Calculated properties

We ran rVV10 on TaZrS4 (space group P-6m2) and found that its ΔEf is -1.29 eV/atom.